compound  case  method  remark  core-level Al 2p3/2 binding-energy shift (relative to the substrate's own line) [eV]  initial-state part of the Al 2p3/2 shift (relative to the substrate's own line) [eV]  final-state (screening) part of the Al 2p3/2 shift (relative to the substrate's own line) [eV]
amorphous Al2O3 with 7.2 OH per nm²  surface Al atom (bonded to 5 O, and to F of the adsorbate; 1.9 Å below the adsorbate-free surface's top heavy atom) beside intact adsorbed TiF4, coverage 0.90 per nm²  r2SCAN ΔSCF on r2SCAN+rVV10 geometries  its lab check passed, but had no case like this; one small patch, and a learned potential made the glass; the surface is metastable, as it has a lower form; partly dissociated, with a bond stretched by over 18%; a bond of the surface opens  0.53  0.34  0.19